First-principles data

- a-Al2O3/a-InGaZnO4 interface with a nearby oxygen vacancy, 0.2 Å into the amorphous InGaZnO4 from interface 1, total charge 0, reaction: the O vacancy + H2 → 2 H on its cations: RPBE (remark: one path at one site in one model; not checked against measurements) reaction energy (final less initial state) 0.61 eV
- 4H-SiC (space group P63mc), P on Si's site, 4H polytype, quasi-cubic (k) Si site, charge +1, no free-carrier scattering, 1e20 defects/cm³, averaged over directions: r²SCAN + T-matrix and Boltzmann transport (remark: this method missed its lab check on dopants that give free carriers; the defect's scattering is probably a little low) lattice thermal conductivity at 200 K 881 W/(m K), lattice thermal conductivity at 400 K 263 W/(m K), lattice thermal conductivity at 600 K 153 W/(m K)
- (In, Gd)-codoped w-AlN with In on 12.5% and Gd on 12.5% of cation sites, 0 GPa, Al36In6Gd6N48 quasirandom supercell, single configuration, one polar domain: r²SCAN+rVV10 (remark: this method missed its lab check) piezoelectric constant d33 8.1 pm/V, piezoelectric constant d31 -3.6 pm/V, piezoelectric constant d15 -4.7 pm/V, piezoelectric constant d33,f of a clamped film (along c) 5.35 pm/V
- a 4-atom Ru cluster on bare rutile TiO2(110), lowest flat-lying form: r²SCAN+rVV10 (remark: depends on the slab's thickness) shortest Ru-Ru distance within the cluster 2.28 Å, shortest distance to a surface O atom 2.14 Å, net Bader charge on the cluster 0.98 e, net Hirshfeld spin moment on the cluster 0.0 μB, adhesion energy against the free cluster frozen in this shape (positive if bound) 5.84 eV
- Si substituted for one Ta atom 3.7 Å beneath the N-terminated (10-11) surface of ε-TaN: RPBE on rescaled rev-vdW-DF2 geometries (remark: the same calculation in rev-vdW-DF2 missed its lab check on pure metals; metastable, as a structure with a displaced host atom lies lower) substitution energy (Si taken from solid Si, Ta returned to solid Ta) 4.41 eV
- β-Si3N4, Si-site Li, N_defect = 1e20 cm^-3, charge state -3, free-carrier scattering omitted: r²SCAN + T-matrix and Boltzmann transport (remark: this method missed its lab check on dopants that give free carriers; this method makes the pure crystal's conductivity far too high) mean phonon-defect scattering rate from the mass change alone (2 THz) 0.069 ns⁻¹, mean phonon-defect scattering rate from the mass change alone (3 THz) 0.44 ns⁻¹, mean phonon-defect scattering rate from the mass change alone (4 THz) 1.0 ns⁻¹, mean phonon-defect scattering rate from the mass change alone (6 THz) 5.2 ns⁻¹, mean phonon-defect scattering rate from the mass change alone (8 THz) 16 ns⁻¹, mean phonon-defect scattering rate from the mass change alone (12 THz) 29 ns⁻¹
- Mn at the Σ3(111)[1-10] coherent twin boundary in fcc Cu, replacing Cu, 3.01 solute atoms per nm²: LDA + Landauer transport (remark: the same calculation in r2SCAN missed its lab check on pure metals' clean boundaries; the solute hardly binds there; the solute's site lies off the boundary plane; what a magnetic solute adds depends strongly on the functional; may not be converged) specific resistance of one spin channel alone (spin up) 0.136 fΩ m², specific resistance of one spin channel alone (spin down) 0.744 fΩ m²
- gas-phase reaction Si(OH) → Si + OH: PBE0-D3(BJ) (remark: not checked against measurements) bond dissociation enthalpy at 298 K 483.2 kJ/mol, reaction entropy at 298 K and 1 bar 113 J/(mol K)